| crystal | space group | case | theory | formation energy [eV per atom] |
|---|---|---|---|---|
| Rb2LiCeF6 | Fm-3m | - | r2SCAN+U | -3.55 |
| Ba$_{4}$TiBi$_{4}$ | P4$_{2}$/nmc | - | r2SCAN+rVV10 | -0.99 |
| Ta3SiP3 | Imm2 | no spin | DFT-r2SCAN | -0.52 |
| WRe2C2 | P63/mmc | - | DFT-r2SCAN | -0.10 |
| BaIrIn$_{4}$ | Pmma | - | DFT-r2SCAN | -0.48 |
| ScTaN | P6$_{3}$mc | - | DFT-r2SCAN | -1.15 |
| ZrVC$_{2}$ | P6$_{3}$/mmc | - | DFT-r2SCAN | -0.63 |
| Zn$_{15}$RhTe$_{16}$ | I-43m | - | r2SCAN+rVV10 | -0.47 |
| CoSn$_{3}$ | Cmmm | - | DFT-r2SCAN | 0.19 |
| Zn$_{4}$Sb$_{2}$Te$_{3}$ | I4$_{1}$/amd | - | r2SCAN+rVV10 | -0.36 |
| Li$_{4}$Mg$_{3}$O$_{5}$ | R-3m | - | DFT-r2SCAN | -2.45 |
| NiTi$_{11}$O$_{24}$ | C222 | - | r2SCAN+U | -3.05 |
| LuScTi$_{4}$Ni$_{8}$Pd$_{10}$ | P4mm | - | DFT-r2SCAN | -0.60 |
| ScHf2ZrC2N2 | R-3m | - | DFT-r2SCAN | -1.60 |
| KAu | P213 | - | DFT-r2SCAN | -0.25 |
| Ba$_{16}$Hf$_{8}$S$_{35}$ | P1 | - | r2SCAN+rVV10 | -2.13 |